* K2FeH7 (Imm2): r²SCAN formation enthalpy -0.1 eV per atom
* AgS4 (C2): GGA-PBE mass density 2.66 g/cm^3, cohesion energy 2.92 eV per atom
* Y4Co5 (C2/m): GGA-PBE calculated band-gap energy 0.0 eV
* ZrFe4P12 (Im-3): r²SCAN formation enthalpy -0.5 eV per atom
* Pa2Mo2O11 (Pmm2): r²SCAN atomic volume 24 Å³ per atom
* NiC6BiTe (P3m1): the learned potential PET-OMATPES, at its own relaxed structure and not DFT's equilibrium volume predicted by a machine-learned interatomic potential 16.83 Å³ per atom, formation energy from a machine learning potential at its own optimized geometries 0.008 eV per atom, machine-learned force field energy above the hull of competing phases at MLFF-optimised geometries 66 meV per atom
* Tl2HgSnS4 (I-42m): r2SCAN+rVV10 calculated E_g^dir 1.22 eV
* Pu2Tc3Ru3B4 (P6/mmm): GGA-PBE formation enthalpy -0.3 eV per atom
* RbBePS4 (I-4): r2SCAN+rVV10 atomic volume 24 Å³ per atom
* Pb2ZrTiO6 (PZT 50/50) (P4mm): r2SCANh atomic volume 14 Å³ per atom
* GaSiTe (R-3m): HSE calculated band-gap energy 1.2 eV
* C7H4NCl (Pmm2): r2SCAN+D4 total magnetic moment per atom 0.0 Bohr magnetons per atom
* CsAgSc2S4 (R-3m): r2SCAN+rVV10 mass density 4.29 g/cm^3, formation energy with respect to competing phases 53 meV per atom, cohesion energy 4.79 eV per atom
* AgPbSF (P4bm): r²SCAN optical dielectric constant calculated with r2SCAN 7.47
* LaNF (C2/m): r2SCAN+rVV10 mass density 6.23 g/cm^3, cohesion energy 5.96 eV per atom
* Ba2Ge (Fm-3m): HSE calculated band-gap energy 0.3 eV
* Ag2BaSiS4 (I-42m): r²SCAN formation enthalpy -1.1 eV per atom
* LiBiCuO4 (Imma): r²SCAN (remark: the magnetic order is undecided) largest local moment 0.66 μ_B, saturation magnetic polarisation J_s 0.00 T, energy advantage of parallel spin alignment over the best alternative arrangement -1 meV per magnetic atom
* Na3Be3SiAs2 (P-6m2): r²SCAN bulk modulus B_0 45 GPa
* ScOBr (scandium oxybromide) (Pmmn): HSE calculated E_g^dir 4.86 eV
* Cs2NaFe3O6 (C2): r²SCAN largest local moment 3.51 μ_B, saturation magnetic polarisation J_s 0.00 T, energy advantage of parallel spin alignment over the best alternative arrangement -460 meV per magnetic atom
* CsBaCl3 (Pm-3m): r2SCAN0 calculated band-gap energy 7.1 eV
* Li4AuGa (I4/mcm), no spin: r2SCAN+rVV10 mass density 4.57 g/cm^3, cohesion energy 2.49 eV per atom, density of states at the Fermi level 0.343 per eV per atom
* Ba3Zr2Os2O12 (P-4m2): r²SCAN atomic volume 14 Å³ per atom